optB86b-vdW predicts that Co3Al3Si4 (space group Im-3m, no. 229) has a near-Fermi-level density of states (DOS, window half-width ≈ 0.4 eV) of 0.290 states/eV per atom. SCAN+rVV10 predicts that MgFeCr3AlO8 (space group R3m, no. 160) (remark: not the ground state) has a near-Fermi-level density of states (DOS, window half-width ≈ 0.4 eV) of 0.195 states/eV per atom, a spin polarization P close to the Fermi level of -100 % and a largest atomic spin magnetic moment of 3.634 μB. MS0 predicts that TiCoGe (space group Pnma, no. 62) has a near-Fermi-level density of states (DOS, window half-width ≈ 0.4 eV) of 0.663 states/eV per atom. LDA gives AgInSbS4 (space group Imma) a near-Fermi-level density of states (DOS, window half-width ≈ 0.4 eV) of 0.314 states/eV per atom. r²SCAN predicts that substitutional Na on the Cd site (NaCd) in CdO (space group Fm-3m, no. 225) (doped with 6.25% sodium) has a near-Fermi-level density of states (DOS, window half-width ≈ 0.4 eV) of 0.449 states/eV per atom. PBEsol predicts that Au4InSb3 (space group Cm, no. 8) has a near-Fermi-level density of states (DOS, window half-width ≈ 0.4 eV) of 0.402 states/eV per atom. r2SCAN+SOC predicts that a neutral Ta vacancy (Vac_{Ta}) (14-fold site) in Ta4V3 (space group P6/mmm, no. 191) (supercell of 28 atoms) has a near-Fermi-level density of states (DOS, window half-width ≈ 0.4 eV) of 1.030 states/eV per atom. PBEsol gives a neutral Mn-on-Ti antisite defect (MnTi) in Ti2MnFe (space group Fm-3m, no. 225) (supercell of 32 atoms) a near-Fermi-level density of states (DOS, window half-width ≈ 0.4 eV) of 0.775 states/eV per atom, a spin polarization P close to the Fermi level of -17.59 %, a total spin moment ms of the cell of 1.424 μB and a largest atomic spin magnetic moment of 0.842 μB. HISS predicts that Pd3Nb6S17Br (space group Cm) has a near-Fermi-level density of states (DOS, window half-width ≈ 0.4 eV) of 0.118 states/eV per atom. rev-vdW-DF2 gives HfNi2Si2 (space group I4/mmm) a near-Fermi-level density of states (DOS, window half-width ≈ 0.4 eV) of 0.546 states/eV per atom. r²SCAN predicts that Ta3V2Pd (space group Cmmm) has a near-Fermi-level density of states (DOS, window half-width ≈ 0.4 eV) of 0.942 states/eV per atom and a ΔE_mix vs. Cmmm V5Pd and Cmmm Ta5Pd of -1.228 meV per atom. AM05 predicts that substitutional Mn on the Mg site (MnMg) (next to 5 Au, 3 In and 6 Mg) in Mg4Au3In (space group R-3m, no. 166) (doped with 25% manganese) has a near-Fermi-level density of states (DOS, window half-width ≈ 0.4 eV) of 0.376 states/eV per atom, a spin polarization P close to the Fermi level of -19.46 %, a total spin moment ms of the cell of 3.753 μB and a largest atomic spin magnetic moment of 3.864 μB. HSE06 predicts that a neutral Ti vacancy in Ti6Ir7Al16 (space group Fm-3m) (29-atom cell) has a near-Fermi-level density of states (DOS, window half-width ≈ 0.4 eV) of 0.367 states/eV per atom. r2SCAN+SOC gives a neutral Zr vacancy (VZr) (7-fold site) in Zr5Pb3Te (space group P6_3/mcm, no. 193) (supercell of 36 atoms) a near-Fermi-level density of states (DOS, window half-width ≈ 0.4 eV) of 0.517 states/eV per atom. r²SCAN predicts that substitutional Ge on the Al site (GeAl) (4-fold site) in La2ScPt4Al3 (space group C222, no. 21) (on 1 of 9 sublattice sites) has a near-Fermi-level density of states (DOS, window half-width ≈ 0.4 eV) of 0.661 states/eV per atom. LDA predicts that a neutral Zn vacancy (VZn) (4-fold site) in Ca2Zn6Si3 (space group P31m, no. 157) (supercell of 33 atoms) has a near-Fermi-level density of states (DOS, window half-width ≈ 0.4 eV) of 0.284 states/eV per atom. HSE06 predicts that substitutional Ge on the C site (GeC) (site 3 of 5) in Nb2Si3C5 (space group P3m1, no. 156) (on 1 of 20 sublattice sites) has a near-Fermi-level density of states (DOS, window half-width ≈ 0.4 eV) of 0.262 states/eV per atom. r2SCAN+D3(BJ) predicts that a neutral interstitial He atom (He_{i}) in Ba5LaO6 (space group C2/m, no. 12) (supercell of 36 atoms) has a near-Fermi-level density of states (DOS, window half-width ≈ 0.4 eV) of 0.192 states/eV per atom. PBEsol predicts that substitutional Ge on the In site (GeIn) (site 2 of 2) in Ca9In3O2 (space group P-3m1, no. 164) (on 1 of 6 sublattice sites) has a near-Fermi-level density of states (DOS, window half-width ≈ 0.4 eV) of 0.634 states/eV per atom. HSE06 predicts that substitutional Pt on the Cu site (PtCu) (next to 10 Cu and 2 Ti) in TiCu8 (space group I4/mmm, no. 139) (on 1 of 24 sublattice sites) has a near-Fermi-level density of states (DOS, window half-width ≈ 0.4 eV) of 0.437 states/eV per atom. HSE06 gives a neutral Pd vacancy (VPd) in La2Pd2Au3 (space group C2/m, no. 12) (supercell of 28 atoms) a near-Fermi-level density of states (DOS, window half-width ≈ 0.4 eV) of 0.409 states/eV per atom. r2SCAN+rVV10 gives substitutional N on the S site (NS) (4-fold site) in Fe2AgS3 (space group Cmce, no. 64) (on 1 of 12 sublattice sites) a near-Fermi-level density of states (DOS, window half-width ≈ 0.4 eV) of 0.655 states/eV per atom. HSE06 gives a neutral F vacancy (VF) in K2AgCuF6 (space group I4/mmm, no. 139) (supercell of 30 atoms) a near-Fermi-level density of states (DOS, window half-width ≈ 0.4 eV) of 0.234 states/eV per atom. r²SCAN gives FeCo5 (space group P-62m, no. 189) a near-Fermi-level density of states (DOS, window half-width ≈ 0.4 eV) of 0.962 states/eV per atom, a spin polarization P close to the Fermi level of -72.52 % and a largest atomic spin magnetic moment of 2.778 μB. MS-PBEl gives Hf3InN2 (space group P6_3/mmc, no. 194) a near-Fermi-level density of states (DOS, window half-width ≈ 0.4 eV) of 0.430 states/eV per atom. HSE12s gives Pt substituting for Rh in Nb6WRh (space group I4/mmm) (1 in 4) a near-Fermi-level density of states (DOS, window half-width ≈ 0.4 eV) of 0.602 states/eV per atom. HISS gives Sc6MnGa5 (space group Immm, no. 71) a near-Fermi-level density of states (DOS, window half-width ≈ 0.4 eV) of 0.273 states/eV per atom. r2SCAN+SOC gives a neutral Ag-on-Sn antisite in Ag4SnSe5 (space group I4/m) (40-atom cell) a near-Fermi-level density of states (DOS, window half-width ≈ 0.4 eV) of 0.436 states/eV per atom. PBEsol gives a neutral Ir vacancy (VIr) in Sc3Ir2Cu (space group Cmmm, no. 65) (supercell of 24 atoms) a near-Fermi-level density of states (DOS, window half-width ≈ 0.4 eV) of 0.586 states/eV per atom. HSE06 gives substitutional As on the S site (AsS) in UOS (space group P4/nmm, no. 129) (on 1 of 8 sublattice sites) (remark: doubtful) a near-Fermi-level density of states (DOS, window half-width ≈ 0.4 eV) of 0.200 states/eV per atom and a spin polarization P close to the Fermi level of 73.08 %. PBEsol gives Ta4Nb4Cr12Co3Ni (space group C2/m, no. 12) a near-Fermi-level density of states (DOS, window half-width ≈ 0.4 eV) of 1.282 states/eV per atom, a spin polarization P close to the Fermi level of -0.61 %, a largest atomic spin magnetic moment of 0.286 μB and a ΔE_mix vs. P2/m TaNbCr3Co and P2/m TaNbCr3Ni of -0.546 meV per atom. r²SCAN predicts that a neutral W vacancy (site 2 of 2) in Ta2W3C5 (space group Amm2) (30-atom cell) has a near-Fermi-level density of states (DOS, window half-width ≈ 0.4 eV) of 0.411 states/eV per atom.